Calculated properties

- amorphous Hf-Al-Si-O (cation ratio Hf:Al:Si = 50:28:22): r2SCAN+rVV10 (remark: a learned potential made the glass) mean Born charge of Al 2.94 e, mean Born charge of Hf 4.66 e, mean Born charge of O -2.10 e, mean Born charge of Si 3.50 e
- amorphous Si50Li25Sr25 oxide: r2SCAN+rVV10 (remark: a learned potential made the glass) mean Born charge of Li 1.04 e, mean Born charge of O -1.72 e, mean Born charge of Si 3.00 e, mean Born charge of Sr 2.41 e
- amorphous Si39La31Zr30 oxide: r2SCAN+rVV10 (remark: a learned potential made the glass) mean Born charge of La 4.13 e, mean Born charge of O -2.17 e, mean Born charge of Si 3.32 e, mean Born charge of Zr 4.78 e
- amorphous ITZO (In:Sn:Zn = 39:39:22): r2SCAN+rVV10 (remark: a learned potential made the glass) mean Born charge of In 3.31 e, mean Born charge of O -2.11 e, mean Born charge of Sn 4.01 e, mean Born charge of Zn 2.19 e
- amorphous Hf-Al-Si-O (cation ratio Hf:Al:Si = 52:31:17): r2SCAN+rVV10 (remark: a learned potential made the glass) mean Born charge of Al 2.96 e, mean Born charge of Hf 4.76 e, mean Born charge of O -2.16 e, mean Born charge of Si 3.48 e
- amorphous Ta-Si-Al-O (cation ratio Ta:Si:Al = 69:23:8): r2SCAN+rVV10 (remark: a learned potential made the glass) mean Born charge of Al 3.21 e, mean Born charge of O -2.22 e, mean Born charge of Si 3.79 e, mean Born charge of Ta 5.78 e
- amorphous Ta-Si-Ti-Hf-O (cation ratio Ta:Si:Ti:Hf = 58:19:16:7): r2SCAN+rVV10 (remark: a learned potential made the glass) mean Born charge of Hf 5.36 e, mean Born charge of O -2.34 e, mean Born charge of Si 3.93 e, mean Born charge of Ta 6.00 e, mean Born charge of Ti 4.93 e
- amorphous Si82B18 oxide: r2SCAN+rVV10 (remark: a learned potential made the glass; the cells have voids) mean Born charge of B 2.12 e, mean Born charge of O -1.59 e, mean Born charge of Si 3.22 e